aqueous deprotonation step [WO2(C6H4O2)(OH)(H2O)]⁻ → [WO3(C6H4O2)(H2O)]²⁻ + H⁺, ligand, in any protonation state: catecholate by ωB97M-V/SMD//B3LYP-D4 with no outer waters and a literature proton hydration energy (remark: this method missed its lab check; the method's mean absolute error on like measurements is 4.1 log units) => pKa (25 °C) 10.3, standard-state reaction Gibbs free energy (25 °C) 58.7 kJ/mol
aqueous deprotonation step [Zn(OH)3(H2O)]⁻ → [Zn(OH)4]²⁻ + H⁺ by DLPNO-CCSD(T)/CBS//B3LYP-D4 plus ωB97M-V/SMD solvation with no outer waters and a literature proton hydration energy (remark: the same calculation in ωB97M-V/SMD missed its lab check; the method's mean absolute error on like measurements is 4.4 log units) => pKa (25 °C) 17.9
dissociation CH2N4 ⇌ CHN4⁻ + H⁺ in water, ligand, in any protonation state: tetrazolate by ωB97M-V/SMD//B3LYP-D4 with no outer waters and a literature proton hydration energy (remark: this method missed its lab check; the method's mean absolute error on like measurements is 3.0 log units) => pKa (25 °C) 5.9, standard-state reaction Gibbs free energy (25 °C) 33.7 kJ/mol
acid dissociation [Mn(H2PO4)(H2O)5]⁺ ⇌ [Mn(HPO4)(H2O)5] + H⁺ in water, ligand, in any protonation state: phosphate by r2SCAN-D4/SMD//B3LYP-D4 with 12 explicit outer waters (remark: the same calculation in ωB97M-V/SMD missed its lab check; the method's mean absolute error on like measurements is 2.6 log units) => pKa (25 °C) 3.5
reaction [Ce(NO3)(H2O)7]²⁺ ⇌ [Ce(NO3)(OH)(H2O)6]⁺ + H⁺ in aqueous solution, ligand, in any protonation state: nitrate by ωB97M-V/SMD//B3LYP-D4 with 12 explicit outer waters (remark: this method missed its lab check; the method's mean absolute error on like measurements is 1.6 log units) => pKa (25 °C) 5.1, standard-state reaction Gibbs free energy (25 °C) 29.0 kJ/mol
acid dissociation [Zn(C5H7O2)(H2O)4]⁺ ⇌ [Zn(C5H7O2)(OH)(H2O)3] + H⁺ in water, ligand, in any protonation state: acetylacetonate by ωB97M-V/SMD//B3LYP-D4 with 12 explicit outer waters (remark: this method missed its lab check; the method's mean absolute error on like measurements is 1.6 log units) => pKa (25 °C) 9.0, standard-state reaction Gibbs free energy (25 °C) 51.3 kJ/mol
acid ionization reaction C4H6NO4⁻(aq) ⇌ H⁺(aq) + C4H5NO4²⁻(aq), ligand, in any protonation state: iminodiacetate by PBE0-D3(BJ)/SMD//B3LYP-D4 with 12 explicit outer waters (remark: the method's mean absolute error on like measurements is 1.6 log units; a structure keeps a stray imaginary mode) => pKa (25 °C) 7.4
the aqueous equilibrium [Zr(C2H3O2)(OH)3(H2O)2] ⇌ [Zr(C2H3O2)(OH)4(H2O)]⁻ + H⁺, ligand, in any protonation state: acetate by r2SCAN-D4/SMD//B3LYP-D4 with no outer waters and a literature proton hydration energy (remark: the same calculation in ωB97M-V/SMD missed its lab check; the method's mean absolute error on like measurements is 4.0 log units) => pKa (25 °C) 7.7
reaction [YF(H2O)7]²⁺ ⇌ [YF(OH)(H2O)6]⁺ + H⁺ in aqueous solution by ωB97M-V/C-PCM//B3LYP-D4 with no outer waters and a literature proton hydration energy (remark: the same calculation in ωB97M-V/SMD missed its lab check) => pKa (25 °C) 6.3
[Zn(C2H8N2)(H2O)4]²⁺ = [Zn(C2H8N2)(OH)(H2O)2]⁺ + H2O + H⁺ (aqueous), ligand, in any protonation state: ethylenediamine by DLPNO-CCSD(T)/CBS//B3LYP-D4 plus ωB97M-V/SMD solvation with no outer waters and a literature proton hydration energy (remark: the same calculation in ωB97M-V/SMD missed its lab check; the method's mean absolute error on like measurements is 4.4 log units) => pKa (25 °C) 7.0
the aqueous equilibrium [Au(NH3)3(H2O)]³⁺ ⇌ [Au(NH3)3(OH)]²⁺ + H⁺ by PBE0-D3(BJ)/SMD//B3LYP-D4 with 12 explicit outer waters (remark: the same calculation in ωB97M-V/SMD missed its lab check; the method's mean absolute error on like measurements is 2.2 log units) => pKa (25 °C) 1.0
acid dissociation C5H12NO2S⁺ ⇌ C5H11NO2S + H⁺ in water, ligand, in any protonation state: L-methioninate by PBE0-D3(BJ)/SMD//B3LYP-D4 with no outer waters and a literature proton hydration energy (remark: the same calculation in ωB97M-V/SMD missed its lab check; the method's mean absolute error on like measurements is 3.8 log units) => pKa (25 °C) 3.2